Calculated properties

Bi2Ga4O10 (space group Pnma, orthorhombic)
functional: r²SCAN+rVV10
net moment: 0.0 μB per atom

Sr3Y2Sb4 (space group P21/m)
functional: r2SCAN
net moment: 0.0 μB per atom

Mo2LiO4 (space group Imma, orthorhombic)
functional: r²SCAN+U
net moment: 0.0 μB per atom

WRuNbTe6 (space group P21, monoclinic)
functional: r²SCAN+rVV10
net moment: 0.0 μB per atom